DFT results

r2SCAN on HSE06 geometries gives an arsenic–iron defect pair (As_N–Fe_Ga) in GaN (gallium nitride) (charge 0, spin 5/2, about C3v symmetry, nucleus: Ga with 4 N at 1.94 to 1.97 Å, 4.71 Å from the atom with the most spin) (remark: the isotropic part lacks core polarization; in a test radical the isotropic part was over 25% off the all-electron value) an A_iso(⁶⁹Ga) of 6.42 MHz and a ⁶⁹Ga anisotropic hyperfine parameter b (A∥ = a + 2b) of 0.63 MHz.